Within r2SCAN meta-GGA, Rh4SnAs3 in Pm is found to have a real part of the dielectric function at 633 nm of 7.9 and an imaginary part of the dielectric constant at a wavelength of 633 nm of 22.
Within r2SCAN meta-GGA, tetragonal InCa$_2$O$_3$F in P4/nmm is found to have a fluorine 2p occupation number per atom of 5.8 and an occupied F 2p band center relative to the valence band maximum of -4.12 eV.
orthorhombic NiRb$_2$S$_2$ in Immm was studied in r2SCAN+rVV10, where its m$_e$*[100] equals 0.62 m_e, its m$_e$*[010] equals 1.2 m_e and its electron effective mass m$_e$* along the c direction equals 15 m_e.
monoclinic PuCe$_2$Sr$_3$As$_6$ in C2/m was studied in r2SCAN+rVV10, where its m$_e$*[010] equals 24 m_e and its electron effective mass m$_e$* at 3° to [101] equals 49 m_e.
hexagonal V$_4$C$_2$PS in P$\bar{6}$m2 was studied in r2SCAN meta-GGA, where its S quadrupolar coupling constant C$_Q$ (absolute value) equals 3.30 MHz and its maximum sulfur nuclear quadrupole resonance (NQR) frequency equals 1.65 MHz.
Within r2SCAN meta-GGA, CaNi4Ga8 in I4/mmm is found to have a CIE 1976 lightness of 76, a CIE a* of 2, a colour coordinate b* of -2 and a chroma (C*$_{ab}$) of 3.
SrZnV2O7 in P21/c was studied in r2SCAN meta-GGA, where its elastic tensor component C$_{44}$ equals 36.5 GPa, its elastic tensor component C$_{55}$ equals 37.5 GPa, its elastic tensor component C$_{66}$ equals 35.1 GPa, its elastic tensor component C$_{15}$ equals 6.1 GPa, its elastic tensor component C$_{25}$ equals -2.5 GPa and its elastic tensor component C$_{35}$ equals -14.5 GPa.
Mo2TeSe3 in P3m1 was studied in r2SCAN+rVV10, where its valence-band hole effective mass within the ab plane equals 0.97 m_e and its effective mass of holes in the c direction equals 7.0 m_e.